At the transition-state theory on rev-vdW-DF2//r²SCAN+rVV10 level, bis(ethylcyclopentadienyl)ruthenium adsorbed on a full inhibitor layer of 1,3-dimethylimidazol-2-ylidene (bound by IMe + H* → C5H9N2*; 0.7 per nm²) on methylated amorphous SiO2 as a model for SiOCH, with 2.8 Si–CH3 nm⁻² and 1.4 OH nm⁻² (1.45 nm² cell) (remark: not checked against measurements; one patch of a glass that a learned potential made; the slab may have a lower form; with estimated vibrations) shows an activation energy for molecular desorption from the Arrhenius equation at 250 °C of 0.73 eV, a log10 of the rate coefficient for molecular desorption in s⁻¹ at 150 °C of 9.5, a log10 of the rate coefficient for molecular desorption in s⁻¹ at 250 °C of 11.2 and a log10 of the rate coefficient for molecular desorption in s⁻¹ at 350 °C of 12.3.
At the transition-state theory on r²SCAN+rVV10 level, dichlorodimethylsilane adsorbed on a-Si3N4 slab terminated by NH2 (4.3 nm⁻²) and NH (4.3 nm⁻²) (1.16 nm² cell) (remark: not checked against measurements; one patch of a glass that a learned potential made; the slab has a lower form) shows an activation energy for molecular desorption from the Arrhenius equation at 250 °C of 0.45 eV, a log10 of the frequency factor for molecular desorption in s⁻¹ at 250 °C of 17.3, a log10 of the rate coefficient for molecular desorption in s⁻¹ at 150 °C of 11.9 and a log10 of the rate coefficient for molecular desorption in s⁻¹ at 250 °C of 13.0.
At the transition-state theory on rev-vdW-DF2//r²SCAN+rVV10 level, H2O adsorbed on a full inhibitor layer of hexafluoroacetylacetone (enol) (bound by Hhfac → C5HO2F6* + ½ H2; 2.5 per nm²) on bare Ru(0001) (1.57 nm² cell) (remark: r2SCAN+rVV10 missed its lab check on layers' densities and losses; includes a rearrangement of the surface) shows an activation energy for molecular desorption from the Arrhenius equation at 250 °C of 0.61 eV, a log10 of the rate coefficient for molecular desorption in s⁻¹ at 150 °C of 9.8, a log10 of the rate coefficient for molecular desorption in s⁻¹ at 250 °C of 11.2, a log10 of the rate coefficient for molecular desorption in s⁻¹ at 350 °C of 12.1 and a log10 of the rate coefficient for molecular desorption in s⁻¹ at 450 °C of 12.8.
According to transition-state theory on HSE06-D3(BJ)//r²SCAN+rVV10, H2 adsorbed on a full inhibitor layer of (dimethylamino)trimethylsilane (bound by SiMe3(NMe2) + H* → SiC3H9* + C2H7N; 2.5 per nm²) on amorphous HfO2 with 6.7 OH per nm² (1.19 nm² cell) (remark: r2SCAN+rVV10 missed its lab check on layers' densities and losses; one patch of a glass that a learned potential made) has an activation energy for molecular desorption from the Arrhenius equation at 250 °C of 0.06 eV, a log10 of the rate coefficient for molecular desorption in s⁻¹ at 150 °C of 12.6, a log10 of the rate coefficient for molecular desorption in s⁻¹ at 250 °C of 12.7, a log10 of the rate coefficient for molecular desorption in s⁻¹ at 350 °C of 12.8 and a log10 of the rate coefficient for molecular desorption in s⁻¹ at 450 °C of 12.9.
At the transition-state theory on r²SCAN+rVV10 level, WCl5 adsorbed on a full inhibitor layer of aniline (bound by aniline → C6H6N* + ½ H2; 4.5 per nm²), less one molecule per cell, on clean TiN (100) facet (1.78 nm² cell) (remark: not checked against measurements; the adsorbed precursor is ionized, so this holds only at about one per cell; with estimated vibrations) shows an activation energy for molecular desorption from the Arrhenius equation at 400 °C of 0.94 eV, a log10 of the frequency factor for molecular desorption in s⁻¹ at 400 °C of 17.0, a log10 of the rate coefficient for molecular desorption in s⁻¹ at 250 °C of 7.8, a log10 of the rate coefficient for molecular desorption in s⁻¹ at 400 °C of 9.9 and a log10 of the rate coefficient for molecular desorption in s⁻¹ at 550 °C of 11.2.
According to transition-state theory on rev-vdW-DF2//r²SCAN+rVV10, HfI4 adsorbed on a full inhibitor layer of aniline (bound by aniline → C6H6N* + ½ H2; 2.0 per nm²), less one molecule per cell, on bare W(110) slab (1.48 nm² cell) (remark: not checked against measurements; with estimated vibrations) has an activation energy for molecular desorption from the Arrhenius equation at 250 °C of 4.07 eV, a log10 of the rate coefficient for molecular desorption in s⁻¹ at 150 °C of -29.7, a log10 of the rate coefficient for molecular desorption in s⁻¹ at 250 °C of -20.5 and a log10 of the rate coefficient for molecular desorption in s⁻¹ at 350 °C of -14.2.
According to transition-state theory on rev-vdW-DF2//r²SCAN+rVV10, MoO2Br2 adsorbed on a full inhibitor layer of aniline (bound by aniline → C6H6N* + ½ H2; 2.6 per nm²) on bare Mo(110) (1.54 nm² cell) (remark: not checked against measurements; the adsorbed precursor has a lower state, perhaps behind a barrier; the inhibitors move aside, over an unknown barrier; with estimated vibrations) has an activation energy for molecular desorption from the Arrhenius equation at 400 °C of 0.79 eV, a log10 of the rate coefficient for molecular desorption in s⁻¹ at 250 °C of 10.6 and a log10 of the rate coefficient for molecular desorption in s⁻¹ at 400 °C of 12.3.
At the transition-state theory on optB88-vdW//r²SCAN+rVV10 level, bis(cyclopentadienyl)ruthenium adsorbed on a full inhibitor layer of acetylacetone (enol) (bound by Hacac → C5H7O2* + ½ H2; 2.7 per nm²), less one molecule per cell, on bare Cu(111) slab (1.48 nm² cell) (remark: not checked against measurements; with estimated vibrations) shows an activation energy for molecular desorption from the Arrhenius equation at 250 °C of 1.01 eV, a log10 of the rate coefficient for molecular desorption in s⁻¹ at 150 °C of 4.3, a log10 of the rate coefficient for molecular desorption in s⁻¹ at 250 °C of 6.6 and a log10 of the rate coefficient for molecular desorption in s⁻¹ at 350 °C of 8.1.
According to transition-state theory on HSE06-D3(BJ)//r²SCAN+rVV10, bis(cyclopentadienyl)dimethylhafnium adsorbed on amorphous Al2O3 film surface with an areal OH density of 7.2/nm² (1.11 nm² cell) (remark: not checked against measurements; includes a surface proton's move; one patch of a glass that a learned potential made; the slab has a lower form) has an activation energy for molecular desorption from the Arrhenius equation at 250 °C of 0.96 eV, a log10 of the rate coefficient for molecular desorption in s⁻¹ at 150 °C of 8.3, a log10 of the rate coefficient for molecular desorption in s⁻¹ at 250 °C of 10.5, a log10 of the rate coefficient for molecular desorption in s⁻¹ at 350 °C of 12.0 and a log10 of the rate coefficient for molecular desorption in s⁻¹ at 450 °C of 13.0.